AuN2Te (space group P-1, #2); rev-vdW-DF2; heat of formation: 0.02 eV/atom
CaCu4Mg2 (space group I4/mcm, #140); HSE06 (remark: doubtful: it includes the strain energy of another functional's geometry); heat of formation: -0.09 eV/atom
VRh4Pt4 (space group I4/mmm); PET-OMat-S (machine-learned potential); heat of formation: -0.28 eV/atom
Hf2FeIn (space group P4/mmm); WC (remark: doubtful: it includes the strain energy of another functional's geometry); heat of formation: -0.21 eV/atom